Computed values

- tetragonal CdZnS2 (space group I-42d): r²SCAN+rVV10 E_f -0.87 eV per atom
- (110) cubic AcTe surface (space group Pm-3m): r²SCAN+rVV10 surface energy σ 0.76 J/m^2